Calculated properties

BLYP gives orthorhombic SnGe₆Se₃S₂Te₂ in #44 (remark: doubtful: it includes the strain energy of another functional's geometry) an alloy formation enthalpy from the Imm2 parent compounds SnGe₆Se₅Te₂ and SnGe₆S₅Te₂ of 1.599 meV atom⁻¹.